Simulation summary

compound; system; theory; remark; result
O-terminated TiN(111) (1 ML of O on the sites of the next N layer, with H on one third of the O atoms); "C atom (in C6H19N2Si, which has no bond to the surface; bonded to 3 H and N; C-N 1.46 Å) of reacted SiMe2(NMe2)2 (turned into C6H19N2Si (with H from the slab, with no bond to the surface)), surface coverage 1.08 nm⁻²"; r2SCAN on r2SCAN+rVV10 geometries; "an idealized termination; other products may be lower; the hole is probably overscreened in this small cell; a charge-transfer final state, so the main line may lie higher"; "Bader charge on core-ionised C, counting the hole's positive charge -0.82 e; change in adsorbate Bader electron population from the ground state to the core-hole state (overestimates electron transfer) 0.61"
α-cristobalite SiO2 (101) with silanol number αOH = 4.9 nm⁻² (single silanols); "C atom (in C7H20HfN3; bonded to 2 H, N and C; one of 2 alike) of the adsorbed product of the step O-Hf(NEtMe)3* + MeNH2 → O-Hf(NHMe)(NEtMe)2* + HNEtMe (earlier: Hf(NEtMe)4 binds at O-H and loses NEtMe as HNEtMe), surface coverage 0.61 nm⁻²"; r2SCAN on r2SCAN+rVV10 geometries; the product may have lower forms; "C Bader charge (ground state) 0.40 e; Bader charge on core-ionised C, counting the hole's positive charge -0.72 e; change in adsorbate Bader electron population from the ground state to the core-hole state (overestimates electron transfer) 0.07; peak-to-peak variation of the initial-state carbon 1s shift among like atoms 0.09 eV"
pristine Ru(0001); C atom (bonded to 3 H and C) of intact adsorbed HexSH, surface coverage 0.99 nm⁻²; r2SCAN on r2SCAN+rVV10 geometries; at best metastable, as a reacted form is lower; "C Bader charge (ground state) 0.01 e; Bader charge on core-ionised C, counting the hole's positive charge -1.11 e; change in adsorbate Bader electron population from the ground state to the core-hole state (overestimates electron transfer) 0.37"
pristine Mo(110); "C atom (in CO; bonded to O, and to 3 Mo of the surface; one of 2 alike) of the adsorbed product of the step Co(C5H5)(CO)* → Co(C5H5)* + CO* (earlier: CoCp(CO)2 dissociates at its bond to CO), surface coverage 0.89 nm⁻²"; r2SCAN on r2SCAN+rVV10 geometries; the product may have lower forms; "C Bader charge (ground state) 0.05 e; Bader charge on core-ionised C, counting the hole's positive charge -0.53 e; change in adsorbate Bader electron population from the ground state to the core-hole state (overestimates electron transfer) 1.11; peak-to-peak variation of the initial-state carbon 1s shift among like atoms 0.07 eV"
dimerized Si(100) (2×1) with a monolayer of H, one on each dimer atom; "C atom (in C4H10Al; bonded to 3 H and C; one of 2 alike) of the adsorbed product of the step Si-H* + AlEt3 → Si-AlEt2* + C2H6, surface coverage 0.85 nm⁻²"; r2SCAN on r2SCAN+rVV10 geometries; the product may have lower forms; "C Bader charge (ground state) -0.01 e; Bader charge on core-ionised C, counting the hole's positive charge -1.10 e; change in adsorbate Bader electron population from the ground state to the core-hole state (overestimates electron transfer) 0.15"
bare monoclinic HfO2(-111); "C atom (in C4H10N; bonded to N and 3 C) of reacted SiH2(NHtBu)2 (split into C4H12NSi (on Hf and O) and C4H10N (on Hf)), coverage 0.76 per nm²"; r2SCAN on r2SCAN+rVV10 geometries; other products may be lower; "C Bader charge (ground state) 0.45 e; Bader charge on core-ionised C, counting the hole's positive charge -0.67 e; change in adsorbate Bader electron population from the ground state to the core-hole state (overestimates electron transfer) 0.19"
amorphous Al2O3 with 7.2 F atoms/nm²; "C atom (bonded to O and Co; C-O 1.18 Å, C-Co 1.67 Å) of intact adsorbed CoCp(CO)2, surface coverage 0.90 nm⁻²"; r2SCAN on r2SCAN+rVV10 geometries; "one small patch, and a learned potential made the glass; the surface is metastable, as it has a lower form; a bond of the surface opens"; "C Bader charge (ground state) 0.88 e; Bader charge on core-ionised C, counting the hole's positive charge 0.31 e; change in adsorbate Bader electron population from the ground state to the core-hole state (overestimates electron transfer) 0.08"
additional C atom in a-W2N; in one cell, at the most stable site, with nearby atoms W 2.12, W 2.14, W 2.16, W 2.17, W 2.18, W 2.19 Å away; r2SCAN meta-GGA; a learned potential made the glass; "Bader charge on C -1.68 e; approximate partial atomic volume of carbon 4.0 Å3; maximum atomic displacement in the host (occurring for W) 0.14 Å"
bare 4H-SiC(11-20); "surface C atom (bonded to 3 Si; level with the surface's top heavy atom; one of 8 alike)"; r2SCAN on r2SCAN+rVV10 geometries; -; "C Bader charge (ground state) -2.63 e; Bader charge on core-ionised C, counting the hole's positive charge -2.29 e"